Computed values

We ran r2SCAN+U+rVV10 on MnGa2Cl8 (manganese gallium chloride) [Pc] and found that its elastic constant C11 is 38.2 GPa, its elastic constant C12 is 8.5 GPa, its elastic constant C13 is 9.7 GPa, its elastic constant C22 is 18.5 GPa, its elastic constant C23 is 8.5 GPa and its elastic constant C33 is 28.1 GPa.

We ran r2SCAN+SOC on ScGeTaO6 [P42nm] and found that its spin-splitting energy ΔE (VB) is 0.00 meV and its conduction-band spin splitting is 0.00 meV.

We ran r2SCAN+rVV10 on PaI3Br [C2/m] and found that its average Pa Bader charge is 2.15 e, its average I Bader charge is -0.51 e and its average Br Bader charge is -0.61 e.

When MgIn5Te8 (magnesium indium telluride) [C2] is calculated with r2SCAN+rVV10, the n(In 5s) per atom summed over filled states is 1.2, the indium 5s band centre (filled states only, Fermi level at zero) is -7.09 eV, the n(In 5p) per atom summed over filled states is 1.7, the n(Te 5s) per atom summed over filled states is 1.7, the tellurium 5s band centre (filled states only, Fermi level at zero) is -12.34 eV and the n(Te 5p) per atom summed over filled states is 4.4.

We ran r2SCAN on Cs2Pu2O7 [C2/m] and found that its CBM effective mass is 10.00 m_0.

When SrS3O10 [P21/c] is calculated with r2SCAN, the ΔEf is -1.73 eV atom⁻¹.

When Sc4RuZn3 intermetallic [P4/mmm] is calculated with r2SCAN, the V/N is 18.0 Å3/atom.

When Sc5Ni4Pd intermetallic [P4/mmm] is calculated with r2SCAN, the calculated band gap Eg is 0.00 eV.

When InB3O6 [Ibam] is calculated with r2SCAN, the mh* along c is 1.2 m_0, the hole effective mass along the b axis is 1.6 m_0 and the effective hole mass parallel to a is 8.6 m_0.

We ran r2SCAN on Nb6RhPt5 intermetallic [Immm] and found that its absorptive part of the interband relative permittivity at 3 eV is 17 and its absorptive part of the interband relative permittivity at 5 eV is 14.

We ran r2SCAN shifted to the HSE06 gap on BaCdF4 [Cmc21] and found that its refractive index n (λ → ∞) is 1.52, its ε∞ is 2.32, its n(589 nm) is 1.53, its birefringence in the long-wavelength limit is 0.012, its 589 nm birefringence is 0.013 and its Abbe number is 75.

We ran r2SCAN on Y3CoGe7 (yttrium cobalt germanide) [Amm2] and found that its mean Y Bader volume is 15.4 Å³, its mean Co Bader volume is 13.9 Å³ and its mean Ge Bader volume is 21.8 Å³.

We ran r2SCAN+U on Fr4Np3Si4O17 [C2/m] and found that its n(O 2p) per atom summed over filled states is 4.9 and its occupied O 2p band center relative to the valence band maximum is -3.26 eV.

When Nb6NiC4 (niobium nickel carbide) [Cmcm] is calculated with r2SCAN, the calculated band gap Eg is 0.00 eV.

We ran r2SCAN on Ba3CuIn [C2/m] and found that its resistivity–mean free path product along the worst axis is 78.7 ×10⁻¹⁶ Ω m² and its degree of spin polarization of the current is -6 %.

When LaIrGe (lanthanum iridium germanide) [I41md] is calculated with r2SCAN, the absorptive part of the interband relative permittivity at 0.5 eV is 40, the absorptive part of the interband relative permittivity at 0.75 eV is 65, the absorptive part of the interband relative permittivity at 1 eV is 43, the absorptive part of the interband relative permittivity at 1.25 eV is 23, the absorptive part of the interband relative permittivity at 1.5 eV is 16 and the absorptive part of the interband relative permittivity at 2 eV is 23.

When YRu2As2 (yttrium ruthenium arsenide) [I4/mmm] is calculated with r2SCAN, the CIE L* is 72, the CIELAB a* is 5, the colour coordinate b* is -1 and the chroma in the CIE L*a*b* colour space is 5.

We ran r2SCAN on MoRh5Pt6 [Immm] and found that its calculated band gap Eg is 0.00 eV.

When Sr2Pt6Ge3 (strontium platinum germanide) [P-62m] is calculated with r2SCAN, the n(Pt 5d) per atom summed over filled states is 9.1, the platinum 5d band centre (filled states only, Fermi level at zero) is -3.16 eV, the n(Ge 4s) per atom summed over filled states is 1.5, the germanium 4s band centre (filled states only, Fermi level at zero) is -9.24 eV, the n(Ge 4p) per atom summed over filled states is 2.9 and the germanium 4p band centre (filled states only, Fermi level at zero) is -3.87 eV.

When C10H9ClN2O6 [P-1] is calculated with r2SCAN+rVV10, the n(N 2p) per atom summed over filled states is 1.8, the occupied N 2p band center relative to the valence band maximum is -7.35 eV, the n(Cl 3p) per atom summed over filled states is 5.0 and the occupied Cl 3p band center relative to the valence band maximum is -2.76 eV.

We ran r2SCAN on La6CuIn5 [Cmmm] and found that its ħω_p is 2.37 eV, its r.m.s. Fermi speed is 2.83 ×10⁵ m/s, its λ × ρ0 is 31.3 ×10⁻¹⁶ Ω m², its smallest intraband plasma frequency is 2.29 eV, its max. plasma freq. is 2.50 eV and its resistivity scaling figure of merit ρλ for the best axis is 28.6 ×10⁻¹⁶ Ω m².

When CaTa4O8 (calcium tantalum oxide) [Cm] is calculated with r2SCAN, the resistivity–mean free path product along the worst axis is 105 ×10⁻¹⁶ Ω m².

When C10H6BrNO2 [P-1] is calculated with r2SCAN+rVV10, the E_above_hull is 548 meV per atom, the cohesive energy is 5.05 eV atom⁻¹ and the ρ_calc is 1.84 g cm⁻³.

When Ag8TeSe2 [Cm] is calculated with r2SCAN, the n(Se 4p) per atom summed over filled states is 4.9 and the selenium 4p band centre (filled states only, Fermi level at zero) is -3.25 eV.

When CsLiTlSb (cesium lithium thallium antimonide) [R3m] is calculated with r2SCAN+rVV10, the electric field gradient Vzz at Cs is -5.17 ×10²¹ V/m², the η of the EFG at Cs is 0.00, the modulus of the cesium nuclear quadrupole coupling e²Qq/h is 0.429 MHz, the highest Cs NQR frequency is 0.092 MHz, the electric field gradient Vzz at Li is 0.22 ×10²¹ V/m² and the η of the EFG at Li is 0.00.

When Tb2Ni12As7 (terbium nickel arsenide) [P-6] is calculated with r2SCAN, the N(EF) is 0.51 per eV per atom.

We ran r2SCAN on Y7Fe2Te2 (yttrium iron telluride) [Imm2] and found that its modulus of rigidity is 34.1 GPa, its E-modulus is 85.3 GPa, its Poisson's ratio ν is 0.25, its ρ_calc is 5.47 g cm⁻³, its K is 57.0 GPa and its universal anisotropy is 0.17.

When Sc4SiCBi [Cmcm] is calculated with r2SCAN, the ε′(633 nm) is 9.5 and the imaginary part of the relative permittivity at 633 nm is 15.

When Y5Se5S2 [C2/m] is calculated with r2SCAN+rVV10, the C_abs/V of a small sphere in water (400–700 nm) is 1.8 μm²/μm³ and the C_abs/V of a small sphere in water (700–1350 nm) is 7.3 μm²/μm³.

We ran HSE06 on PbSn(AsO4)2 [C2/m] and found that its calculated lowest direct bandgap is 4.76 eV, its calculated energy gap including spin-orbit interaction is 4.32 eV and its calculated minimum direct band gap with spin-orbit coupling is 4.65 eV.

When ScZr5Al3 intermetallic [P63/mcm] is calculated with r2SCAN, the ħω_p is 3.14 eV, the r.m.s. Fermi speed is 3.32 ×10⁵ m/s, the λ × ρ0 is 17.4 ×10⁻¹⁶ Ω m², the smallest intraband plasma frequency is 2.48 eV, the max. plasma freq. is 4.16 eV and the resistivity scaling figure of merit ρλ for the best axis is 10.1 ×10⁻¹⁶ Ω m².

We ran r2SCAN on Y4PdSe2S [P2/m] and found that its yttrium 4d density of states at the Fermi energy per eV per yttrium atom is 0.75, its palladium 4d density of states at the Fermi energy per eV per palladium atom is 0.089, its selenium 4p density of states at the Fermi energy per eV per selenium atom is 0.085 and its sulfur 3p density of states at the Fermi energy per eV per sulfur atom is 0.051.